Computed values

At the HSE06 level, an O vacancy near the interface of Al2O3 on Ga-terminated GaAs(001) (4.7 Å into the amorphous Al2O3 from interface 2, the lower cation-terminated (001) face of GaAs against Al2O3, at a site bonded to 4 Al) (remark: one site in one model; this method missed its lab check) shows an isotropic part of the 27Al hyperfine tensor at the atom with the largest spin, charge state +1 of 204.5 MHz. According to r2SCAN, a Zn atom (with a share of the trapped electrons; neighbours O at 1.97, 2.01 and 2.49 Å; nearest metal Ga at 2.58 Å; 1.67 Å from the defect) at an O vacancy with one H 2.2 Å away (charge -1; as H on metal; the missing O was bonded to 2 Ga and 1 Zn; the metals nearest to the vacant site are Ga at 1.6 Å, Zn at 1.7 Å, Ga at 2.7 Å, Zn at 3.1 Å and Zn at 3.2 Å) in a-InGaZnO (In:Ga:Zn = 1:1:2) (remark: a learned potential made the glass; metals trap two of the electrons, and in HSE06 such forms are almost never as stable as charge +1; includes a lasting rearrangement of the glass) has a change in s-orbital occupation in the atomic sphere relative to the same atom in the defect-free structure of 0.07. According to transition-state theory with Eckart tunneling on PW6B95-D3(BJ)//ωB97X-D3(BJ), the gas-phase abstraction Cu(P(CH3)3)(acac) + O → Cu(P(CH2)(CH3)2)(acac) + OH (acac: acetylacetonate) (remark: not checked against measurements; in ωB97M-V at 300 °C it's limited by collisions, so only an upper bound; overstated, as the saddle lies below the reactants; the pair may be trapped as a complex) has a log10 of the high-pressure-limit rate constant (cm³ molecule⁻¹ s⁻¹) at 100 °C of -9.2, a log10 of the high-pressure-limit rate constant (cm³ molecule⁻¹ s⁻¹) at 200 °C of -9.2, a log10 of the high-pressure-limit rate constant (cm³ molecule⁻¹ s⁻¹) at 300 °C of -9.2 and a log10 of the high-pressure-limit rate constant (cm³ molecule⁻¹ s⁻¹) at 400 °C of -9.1. According to r2SCAN, polar orthorhombic ZrO2 (space group 29) with cation-site Ca at 6.25% and compensating O vacancies on 3.12% of the O sublattice ((001) film at 0% biaxial strain, one quasi-random Zr30Ca2O62 cell) (remark: not checked against measurements; the polar phase is strongly distorted) has an a of 5.239 Å, a b-axis lattice parameter of 5.101 Å and a unit-cell edge c of 5.147 Å.